DFT results

WC gives the (110) NbTi surface in P4/mmm, No. 123 (9.7 Å slab) an electronic density of states near the Fermi level (within about 0.2 eV) of 1.569 states/eV per atom.
r²SCAN predicts that the (010) C₂NTe₃Y₆ surface in C2/m, No. 12 (16.9 Å slab) has an electronic density of states near the Fermi level (within about 0.2 eV) of 0.356 states/eV per atom.
GGA-PBEsol gives the (10-10) surface of Zr2TiAl3 in P63/mmc (4.7 Å film) an electronic density of states near the Fermi level (within about 0.2 eV) of 1.208 states/eV per atom.
r²SCAN gives the (101̄0) ScZr₈ surface in P6/mmm, No. 191 (22.3 Å slab) an electronic density of states near the Fermi level (within about 0.2 eV) of 0.942 states/eV per atom.
HSE predicts that the (112̄0) B₄FeTa surface in P6/mmm, No. 191 (9.3 Å slab) (remark: doubtful: the cells may be in different spin or electronic states, so their differences needn't come from the stated change) has an electronic density of states near the Fermi level (within about 0.2 eV) of 0.255 states/eV per atom.
WC gives Au₂La₂Ni in C2/m, No. 12 an electronic density of states near the Fermi level (within about 0.2 eV) of 0.594 states/eV per atom.
optB88-vdW gives the (101̄0) CaMg₃ surface in P6₃/mmc, No. 194 (11.7 Å slab) (remark: doubtful) an electronic density of states near the Fermi level (within about 0.2 eV) of 0.565 states/eV per atom.
LDA predicts that NSc₂ in I4₁/amd, No. 141 has an electronic density of states near the Fermi level (within about 0.2 eV) of 1.059 states/eV per atom.